formula  symmetry  case  functional  remark  ΔE_sub [eV]
TlCuHfS3  Cmcm  Br substituting for S (3-fold site), 1 in 18  PET-OMat-S (machine-learned potential)  -  0.3
AgZnGa  I4mm  In-for-Zn substitution, substituted fraction x = 1/9  PBEsol  doubtful  0.5
K2SrZn2S4  C2/m  Sb-for-S substitution (3-fold site), substituted fraction x = 1/24  PBEsol  -  2.8
SrCuF4  I4/mcm  O-for-F substitution, substituted fraction x = 1/16  SevenNet-l3i5 (machine-learned potential)  -  3.0